First-principles data

Calculations on Ta on W's site in free-standing monolayer WS2 (2H) under 2% biaxial tension with rev-vdW-DF2 yield a most stable charge with Fermi level in mid gap of -1 e.